Simulation summary

When orthorhombic WSnCu<sub>6</sub>Se<sub>4</sub>S<sub>4</sub> in Imm2 (+0.8% biaxial strain in the (010) plane) is calculated with PET-OMat-S (machine-learned potential), the lowest optical phonon at the zone centre (negative if imaginary) is 47.78 cm⁻¹.